First-principles data

With r2SCAN with a full core hole, we obtain for an O atom (neighbours Ga at 1.75 Å (which has 3 O), Zn at 1.89 Å (4 O), Zn at 1.91 Å (4 O); 3.47 Å from the defect) at an O vacancy (charge +2; the missing O was bonded to 2 Ga and 1 Zn; nearest metals Zn at 2.0 Å, Ga at 2.2 Å, Ga at 2.9 Å, Zn at 3.3 Å and Ga at 3.5 Å) in Ga-Zn-O in the amorphous phase (Ga:Zn at. ratio 1:1) (broadening width 1 eV, energies corrected to reproduce the experimental peak in ZnO) (remark: such values missed their lab check; a learned potential made the glass) a photon energy at which the O K-edge absorption cross section first reaches 0.25 Mb of 531.50 eV, a centre of gravity of the oxygen K-edge X-ray absorption spectrum over 528–548 eV of 538.77 eV, a photon energy of the 1st of 4 absorption maxima at the oxygen K edge of 531.9 eV, an energy of the 2nd of 4 peaks in the O K-edge XANES of 534.1 eV, an O K-edge photoabsorption peak location (no. 3 of 4) of 536.3 eV and an E_peak (O K-edge XAS, peak 4 of 4) of 543.6 eV.

Calculations on substitutional Ge paired with a C interstitial defect in silicon (Si) (overall spin moment 1 μB when the defect charge is +1, 0 μB when it is 0) with r2SCAN (remark: such barriers missed their lab check, and real ones can be far lower) yield an Eb,n (classical, CC diagram, q = +1 before capture) of 1.01 eV, a ΔEb for e⁻ capture (Marcus), initial charge state +1 of 0.96 eV and a Marcus hole-capture barrier, q = 0 of 0.01 eV.

Calculations on an O atom (bonded to 2 In and 2 Zn; 3.18 Å from the defect) at interstitial H (charge -1; as H on metal; nearest metals In at 1.9 Å, In at 2.0 Å, In at 2.9 Å, In at 3.1 Å and In at 3.3 Å) in In-Zn-O in the amorphous phase (In:Zn at. ratio 5:1) with r2SCAN (remark: such values missed their lab check; a learned potential made the glass; usually not the lowest form at this charge; includes a lasting rearrangement of the glass) yield a ¹⁷O quadrupole coupling C_Q (eQV_zz/h) of 3.68 MHz and an electric field gradient asymmetry parameter of 0.47.

Calculations on a vacancy on the S sublattice in molybdenite (molybdenum disulphide) (space group P6_3/mmc, #194) (overall spin moment 0 μB when the defect charge is 0, 1 μB when it is -1) with HISS (remark: may be a broken-symmetry spin state; such values missed their lab check) yield an Eem for electron capture at q = 0 (vertical, if radiative) of 0.66 eV, a Franck-Condon photoionization energy for electron release from charge -1 of 0.95 eV, a vertical emission energy for radiative hole capture at charge state -1 of 0.37 eV and a vertical absorption energy for exciting a valence band electron to the defect at charge 0 of 0.66 eV.

With harmonic transition-state theory on r2SCAN+rVV10//rev-vdW-DF2, we obtain for the reaction Ti(CH3CH(CH3)O)* + H* → Ti* + CH3CH(CH3)OH* on Si/Ti-terminated Ti5Si3(0001) (remark: the same calculation in rev-vdW-DF2 missed its lab check on barriers; run without spin, with rev-vdW-DF2's change with spin added; the program warned about an electronic state; the saddle is only one stage's, and another may be higher; DFT didn't follow the whole path) a log10 of the forward rate constant in site⁻¹ s⁻¹ at 200 °C and unit coverages of -15.5, a log10 of the forward rate constant in site⁻¹ s⁻¹ at 300 °C and unit coverages of -10.2, a log10 of the forward rate constant in site⁻¹ s⁻¹ at 400 °C and unit coverages of -6.5 and a 300 °C reverse rate constant per site at unit coverages, log10(k/s⁻¹) of 13.1.

Calculations on the etch step CCl4(g) → CCl3 (on 2 Ni) + Cl (on 1 Ni), where the CCl3 is held only through its Cl, with no bond from its C to the surface (CCl4 breaking its C-Cl bond) on pristine NiO(100) surface (1.38 nm² supercell) with RPBE//r2SCAN+rVV10 (remark: not checked against measurements; no Hubbard U) yield a binding energy of the reactant on the surface before reaction (negative if bound) of 0.40 eV, an energy of reaction, separated reactants to product of 0.67 eV and a net energy change ΔE from infinitely separated reactants to the lowest-energy product structure found for the same dissociation (whether or not bonded as in the equation) of -0.15 eV.

With r2SCAN with a full core hole, we obtain for an O atom (neighbours Ga at 1.84 Å (which has 4 O), Ga at 1.91 Å (5 O), Ga at 2.03 Å (5 O)) in amorphous Ga-Zn oxide (Ga:Zn = 5:1) (defect-free, quenched sample 4, 1 eV broadening, energy scale calibrated to ZnO's measured peak) (remark: not checked against measurements; a learned potential made the glass) an O K-edge absorption cross section at the 1st of 2 peaks of 1.46 Mb and a peak absorption cross section at the oxygen K edge (2nd peak out of 2) of 0.60 Mb.

With r2SCAN, we obtain for MgZnO2 (Pmc21) with In on 12.5% of the Zn sites (2.6×10²¹ cm⁻³) (ordered alloy, periodic array of neutral dopants, at the undoped r2SCAN lattice, no spin-orbit coupling) (remark: the same calculation in HSE06 missed its lab check) an absorption-edge blueshift of the pristine host in the rigid-band approximation (RBA) at equivalent electron doping of 1.588 eV, an optical effective mass for the same electron doping modeled by a rigid Fermi-level shift in the undoped host of 0.601 m_e and an unscreened ħω_p (undoped host, rigid bands, same electron concentration) of 2.46 eV.

With rev-vdW-DF2, we obtain for solid Re(C10H15)(CO)3 (C10H15 has SMILES CC1=C(C)CC(C)=C(C)[CH-]1) (molecular solid in P21/c, primitive cell of 4 formula units, assumed to pack like the corresponding manganese compound) a density ρ of 2.022 g/cm3, a unit cell dimension along the unique axis of 9.224 Å and a lowest zone-center optical phonon frequency of 18 cm-1.

Calculations on an N atom (bonded to 1 Ge at 1.81 Å and 3 Ga at 1.98 to 2.13 Å; bonded to the added Ge; 1.5 Å into the GaN from the interface at the Ga face (0001) of GaN) at a Ga dangling bond (backed by three N) with Ge in place of the Ga (charge +2; 1.3 Å into the GaN from the interface at the Ga face (0001) of GaN) in a stack of Al2SiO5 on GaN(0001) with HSE06 ΔSCF (remark: atoms' shifts narrowly missed their lab check; one small model of the interface) yield a ΔEB(N 1s) with respect to the mean EB inside the GaN without the defect of 2.07 eV.

With HISS, we obtain for C on O's site next to P on Si's site in alpha-quartz SiO2 (space group P3221) (net spin 0 μB at charge +3 and 1 μB at charge +2) (remark: one charge is never the lowest (negative U); the pair isn't bound at some charges; an unsure charge correction) a configuration coordinate displacement ΔQ for the +3/+2 transition of 9.48 amu^½ Å and a maximum atomic displacement between charge states +3 and +2 of 0.83 Å.

With CCSD(T)//ωB97X-D3(BJ), we obtain for the formation of PtHCl2F(CO)2 from PtCl2(CO)2 and HF by gas-phase oxidative addition (remark: the same calculation in ωB97M-V missed its lab check on transition metals' reaction enthalpies) a ΔHr(T = 298 K) of 175.6 kJ/mol.

Calculations on a Ga atom (bonded to 4 O; 3.54 Å from the defect) at an O vacancy (charge +2; the missing O was bonded to 2 In and 1 Ga; nearest metals Ga at 2.1 Å, In at 2.5 Å, In at 2.7 Å, In at 3.1 Å and In at 3.2 Å) in In-Ga-O in the amorphous phase (In:Ga at. ratio 3:1) with HSE06 on r2SCAN geometries (remark: such values missed their lab check; a learned potential made the glass) yield a ⁷¹Ga NMR quadrupolar coupling parameter C_Q of 25.3 MHz.

Calculations on V_O–Cl complex near the a-HfO2/a-SiO2 interface (within non-crystalline HfO2, 2.7 Å from interface no. 1) with HSE06 (remark: one site in one model; this method missed its lab check) yield a Fermi contact coupling of 177Hf at the atom carrying the most spin, charge state 0 of 168.0 MHz.

Calculations on an As interstitial defect in zinc-blende ZnS (space group F-43m, #216) (minimum-energy geometry along the jump path) with r2SCAN (remark: a rival form or path lies close; not checked against measurements) yield a minimum principal component of the elastic dipole tensor, charge state -1, Fermi level at the valence band maximum (positive for expansion) of 12.6 eV, a middle eigenvalue of the elastic dipole tensor, charge state -1, EF at the valence band maximum (positive for lattice expansion) of 14.2 eV and a largest elastic dipole eigenvalue at charge -1, Fermi energy at the valence-band maximum (positive if the lattice expands) of 18.0 eV.

Calculations on the oxidation of the Si–Ge bond in SiGe (modeled by the cluster SiH(OH)2-GeH3) by H2O2 combined with HF in aqueous solution (3 additional explicit water molecules, 1 M preassociated etchant, stepwise oxidation) with LC-ωPBE-D3(BJ)/SMD//B3LYP-D4 (remark: this method missed its lab check; ωB97M-V's barriers for Ge and SiGe are far above those from measured etch rates) yield a Gibbs free energy barrier at 25 °C (largest rise from the reactants or any preceding minimum) of 102.2 kJ/mol and a log10 k (Eyring, per bond, k in s⁻¹, 25 °C, 1 M preassociated etchant) of -5.1.

With r2SCAN+rVV10, we obtain for wz-ZnS with a cation-site Ca concentration of 8.33% (unstressed single-domain crystal, disorder represented by a single Zn44Ca4S48 quasirandom cell) (remark: not checked against measurements) a C11 of 115 GPa, a C12 of 61 GPa, a C13 of 51 GPa, a C33 of 112 GPa and a C44 of 25 GPa.

Calculations on an O atom (neighbours Zn at 1.91 Å (which has 3 O), Ga at 1.93 Å (4 O), Zn at 2.12 Å (4 O), In at 2.26 Å (5 O); 2.48 Å from the defect) at an O vacancy (charge +2; the missing O was bonded to 2 In and 1 Zn; nearest metals In at 2.2 Å, In at 2.4 Å, Zn at 2.6 Å, Zn at 3.7 Å and Zn at 3.7 Å) in a-InGaZnO4 at a low density of 5.53 g/cm³ with r2SCAN with half a core hole (remark: such values missed their lab check; a learned potential made the glass) yield an O K-edge XANES onset shift (same atom, with defect minus without) of -0.57 eV and a shift of the intensity-weighted mean energy of the O K-edge absorption vs. the same atom with the defect absent of -0.43 eV.

With r2SCAN+rVV10 on rescaled r2SCAN geometries, we obtain for interstitial I in Ni3Al (space group Pm-3m) (I takes a site of Al and pushes that atom out, under 1 bar each of HI and H2, if no compound forms) (remark: not checked against measurements; run without spin, though r2SCAN would give the crystal moments; the lowest interstitial has a host atom off its site, which may take a high barrier to reach; in the undisturbed crystal it would dissolve less, bind to vacancies much more strongly and perhaps move faster; the small cell strains the interstitial, raising its energy) a log₁₀ solubility of I (I/host atomic ratio) at 100 °C of -91.6, a log₁₀ solubility of I (I/host atomic ratio) at 400 °C of -52.5 and a log₁₀ solubility of I (I/host atomic ratio) at 800 °C of -34.3.

Calculations on the reaction Zn-O + H2O → Zn-OH + H-O of one molecule with one Zn-O bond in glassy ZnSnO3 (at one 1.98 Å bond picked for a low product, with the attacked Zn bonded to 5 O, and the leaving O to 2 Zn and 2 Sn at angles of 94°, 102° and 108° to the bond, at the transition state) with r2SCAN+rVV10 (remark: a learned potential made the glass; other bonds change too; the attacked bond doesn't fully break) yield an imag. freq. (rest of host fixed) of 630 cm-1, a Zn(attacked)–O(leaving) distance of 2.25 Å, a distance between the attacked Zn and the O of the molecule of 2.76 Å, a distance between the O of the molecule and the transferred H of 1.23 Å and a d(O_leaving–H_transferred) of 1.18 Å.

Calculations on the He–vacancy complex in cubic palladium (Pd) (space group Fm-3m, #225) (He coordinated by 12 Pd) with RPBE on rescaled r2SCAN geometries (remark: not checked against measurements; run without spin, though r2SCAN would give the crystal moments) yield an interstitial He–vacancy binding energy without zero-point correction (positive = attractive) of 2.54 eV and a He–vacancy binding energy (relative to interstitial He, positive for attraction, with r2SCAN ZPE correction) of 2.56 eV.

Calculations on an O atom (bonded to Si and Ge of the surface) of reacted RuO4 (split into O2Ru (on Ge and Si), O (on Ge and Si) and O (on Si)) on Cl:Si0.5Ge0.5(100)-(2×1) with both atoms of every dimer singly Cl-terminated (coverage 0.82 × 10¹⁴ cm⁻²) with r2SCAN on r2SCAN+rVV10 geometries (remark: one random arrangement of the alloy; other products may be lower) yield an initial-state Bader charge of O (no core hole) of -1.46 e, a Bader charge on core-ionised O, counting the hole's positive charge of -0.88 e and an adsorbate Bader electron gain in the core-hole state (overstates charge transfer) of 0.41.

With binary-encounter-Bethe (BEB) theory on Hartree-Fock orbitals with an ωB97M-V threshold, we obtain for gaseous GaMe2(tBu) (name: (tert-butyl)dimethylgallium) (remark: this method missed its lab check) a maximum total electron-impact ionization cross section of 19.9 Å².

With PBEsol on rescaled r2SCAN geometries, we obtain for a He interstitial defect in tetragonal AlTiN2 (space group I4_1/amd, #141) (a further low-energy site, He surrounded by 1 Al and 2 N, offset 0.95 Å from the closest undisplaced Al position) (remark: not checked against measurements) an energy above the r2SCAN most stable site with He neighboured by 2 Ti, 4 N and 2 Al, ZPE not included of 0.15 eV.

With PBEsol on r2SCAN geometries, we obtain for a W substitutional on Mo in hexagonal molybdenum monocarbide (MoC) (space group P-6m2, #187) (remark: not checked against measurements) a defect formation energy of dissolved W, chemical potentials fixed by bulk W and bulk Mo of -0.04 eV.

Calculations on the etch step (*Ge)2(*GeH)GeBr + H2O(g) → (*Ge)2GeBr(OH) + *GeH2 (H2O breaking the Ge-Ge dimer bond) on hydrogen-passivated Ge(100)-2×1 surface with one hydrogen atom on each dimer atom (cell area 1.28 nm²) with transition-state theory on RPBE//r2SCAN+rVV10 (remark: r2SCAN+rVV10 missed its lab check on barriers) yield a log10 of the forward rate per vacant site (s⁻¹) from the gas at a reactant partial pressure of 1 Torr and 25 °C of -24.1, a log10 of the forward rate per vacant site (s⁻¹) from the gas at a reactant partial pressure of 1 Torr and 250 °C of -12.7 and a log10 of the forward rate per vacant site (s⁻¹) from the gas at a reactant partial pressure of 1 Torr and 600 °C of -6.5.

Calculations on Si diffusion along the Σ7 (21-30)[0001] symmetric tilt grain boundary in hcp Ru with RPBE (remark: the same calculation in r2SCAN missed its lab check; may depend on the cell's width) yield a barrier to silicon migration by an interstitial or interstitialcy mechanism along [4-510] of 3.25 eV.

Calculations on the reaction Zr* + 4 F* + 2 pyridine(g) → Zr vacancy + ZrF4(py)2(g) (py = pyridine) at a top Zr atom (originally bonded to 6 F; already out on the surface, 6.4 Å from its lattice site) on m-ZrO2(-111) fluorinated to 18.0 F per nm² (1.33 nm² cell of a rebuilt version of the surface) with ωB97M-V//r2SCAN+rVV10 (remark: not checked against measurements; the surface has many rebuilt forms, and lower ones may exist; the surface is metastable, as it has a lower form) yield an overall reaction energy per atom removed of 0.37 eV.

With HSE06 on r2SCAN geometries, we obtain for In2O3 (cubic, Ia-3) with 6.25% Ce occupancy of the In sublattice (1.9×10²¹ cm⁻³) (periodic supercell, dopant charge state q = 0, site next to 6 O, undoped r2SCAN cell parameters, site point group 2, SOC not included) (remark: not checked against measurements; another form is close in energy, and other methods may prefer it; dopant states pin the Fermi level, so the carrier count is an estimate) an EF − EC of 0.603 eV.

Calculations on an Al substitutional on Si paired with a Be substitutional on Si in 4H-silicon carbide (4H polytype, charge -1, spin 1, on the hexagonal site of Si and the hexagonal site of Si, about C1 symmetry, nucleus: Al with 4 C at 1.96 to 2.01 Å, part of the defect, 3.63 Å from the atom with the most spin) with PBEsol on HSE06 geometries (remark: the ground state is unsure) yield a ²⁷Al CQ of 5.63 MHz and a spin-up minus spin-down electron count in the atom's Voronoi cell of 0.032 electrons.

With binary-encounter-Bethe (BEB) theory on G0W0 levels//ωB97X-D3(BJ), we obtain for gaseous AsOCl3 (name: trichlorooxoarsenic) (remark: not checked against measurements) a total ionization cross section at an incident electron energy of 12 eV of 0.0453 Å², a total ionization cross section at an incident electron energy of 15 eV of 1.31 Å², a total ionization cross section at an incident electron energy of 20 eV of 4.61 Å², a total ionization cross section at an incident electron energy of 30 eV of 9.31 Å², a total ionization cross section at an incident electron energy of 50 eV of 13.3 Å² and a total ionization cross section at an incident electron energy of 70 eV of 14.1 Å².

Calculations on a Nb substitutional on Hf paired with a H interstitial defect in baddeleyite-type hafnia (charge -1, spin 1/2, about C1 symmetry, nucleus: Nb with 1 H at 1.76 Å and 7 O at 2.08 to 2.32 Å, part of the defect and with the most spin) with DD-PBE0 on HSE06 geometries yield a spin-up minus spin-down electron count in the atom's Voronoi cell of 0.787 electrons.